RPBE//r²SCAN+rVV10 predicts that the removal of one surface atom as TiF4(g) on tetragonal SrTiO3(001) with TiO2 termination, initially bare, after exchange of 7.4 O/nm², each for 2 F (1.21 nm² surface cell) (remark: not checked against measurements; a rebuilt layer, which a real surface needn't reach; an upper bound; the slab may be too thin) has a removal energy at the easiest site found, with any ligands taken from the surface of 2.71 eV.

r²SCAN+rVV10 predicts that the removal of one surface atom as CO2(g) on diamond(111), with one H on each top C atom, after adsorbing 9.1 O per nm² (0.88 nm² surface cell) (remark: not checked against measurements; an upper bound) has a removal energy at the easiest site found, with any ligands taken from the surface of 4.13 eV.

r²SCAN+rVV10 predicts that the removal of one surface atom as NO(g) on initially bare ZrN(100), after adsorbing 19.1 O per nm² (0.84 nm² cell) (remark: not checked against measurements; a rebuilt layer, which a real surface needn't reach; an upper bound; the slab may be too thin) has a removal energy at the easiest site found, with any ligands taken from the surface of 3.74 eV.

RPBE//r²SCAN+rVV10 gives the removal of one surface atom as RhCl3(g) on Rh(100) surface carrying 13.9 adsorbed chlorine atoms per nm², with no termination before adsorption (1.15 nm² surface cell) (remark: not checked against measurements; a rebuilt layer, which a real surface needn't reach; an upper bound; its electronic state is in doubt; r2SCAN+rVV10's magnetism here may be an artefact) a removal energy at the easiest site found, with any ligands taken from the surface of 1.35 eV.

HSE06//r²SCAN+rVV10 predicts that the removal of one surface atom as NH3(g) on slab of AlN(0001) passivated with OH on ¾ of its uppermost Al atoms and H2O on the remaining ¼, at an added HCl coverage of 2.0 per nm² (1.00 nm² surface cell) (remark: not checked against measurements; a rebuilt layer, which a real surface needn't reach; an upper bound; the polar slab has an unscreened field; the starting surface has a lower form) has a removal energy at the easiest site found, with any ligands taken from the surface of 2.93 eV.

HSE06//r²SCAN+rVV10 predicts that the removal of one surface atom as HfF4(g) on reconstructed fluorinated monoclinic HfO2(-111) surface bearing F, after adsorption of 3.1 HF/nm² (1.31 nm² surface cell) (remark: not checked against measurements; a rebuilt layer, which a real surface needn't reach; an upper bound) has a removal energy at the easiest site found, with any ligands taken from the surface of 1.85 eV.

HSE06//r²SCAN+rVV10 predicts that the removal of one surface atom as NH3(g) on slab of GaN(0001) passivated with NH2 on ¾ of its uppermost Ga atoms and NH3 on the remaining ¼, at an added HF coverage of 1.0 per nm² (1.05 nm² surface cell) (remark: not checked against measurements; an upper bound; the polar slab has an unscreened field) has a removal energy at the easiest site found, with any ligands taken from the surface of 0.17 eV.

rev-vdW-DF2//r²SCAN+rVV10 predicts that the removal of one surface atom as CCl4(g) on initially bare 4H-SiC(11-20), after adsorbing 7.5 HCl per nm² (1.07 nm² cell) (remark: not checked against measurements; an upper bound) has a removal energy at the easiest site found, with any ligands taken from the surface of 13.07 eV.